Computed values

Compound	Symmetry	Method	Spectral reflectance R(λ) at 450 nm [%]	Spectral reflectance R(λ) at 550 nm [%]	Spectral reflectance R(λ) at 633 nm [%]	Spectral reflectance R(λ) at 650 nm [%]
calcium platinum aluminum silicide (Ca2Pt4Al3Si)	P-4m2, #115	r2SCAN	54	63	69	69